formula  case  method  remark  binding energy (positive if bound) relative to 2 free F atoms (Fermi level at the VBM of monoclinic HfO2) [eV]  binding energy (positive if bound) relative to 2 free F atoms (Fermi level at mid-gap of monoclinic HfO2) [eV]
an O vacancy with added 2 F near the interface of monoclinic HfO2(001) on amorphous SiO2  1.5 Å into the monoclinic HfO2 from interface 1  r²SCAN  one site in one model; a lower state of another sort isn't counted; not checked against measurements  7.00  11.58